P vacancy near the interface between Al₂O₃ and In-terminated InP(001), 4.9 Å into the InP from interface 2, the lower cation-terminated (001) face of InP against Al2O3, at a site bonded to 4 In by HSE06 (remark: one site in one model; this method missed its lab check) → A_iso(115In) of the atom with the highest spin population, q = 0 1875.8 MHz
an As vacancy near the interface of Al2O3 on In-terminated InAs(001), 8.2 Å into the InAs from interface 2, the lower cation-terminated (001) face of InAs against Al2O3, at a site bonded to 4 In by HSE06 (remark: one site in one model; this method missed its lab check) → A_iso(115In) of the atom with the highest spin population, q = 0 2884.3 MHz
In on As's site near the interface of HfO2 on In-terminated InAs(001), 1.1 Å into the InAs from interface 2, the lower cation-terminated (001) face of InAs against HfO2, at a site bonded to 4 In by HSE06 (remark: one site in one model; this method missed its lab check) → A_iso(115In) of the atom with the highest spin population, q = -1 -45.7 MHz
vacancy on the Ga site near the interface of Al₂O₃ and In₀.₅Ga₀.₅As (110), 9.1 Å into the In0.5Ga0.5As from interface 2, the lower (110) face of In0.5Ga0.5As against Al2O3, at a site bonded to 4 As by HSE06 (remark: one site in one model; the defect moves or rebonds away from this site; this method missed its lab check) → A_iso(115In) of the atom with the highest spin population, q = +2 1006.7 MHz